First-principles data

According to PBEsol+SOC, a lanthanum-on-sodium substitution (La(Na)) in Cu₂Na [Fd3̄m, No. 227] (1/8 substitution) (remark: doubtful: it includes the strain energy of another functional's geometry) has a substitutional energy of -0.91 eV.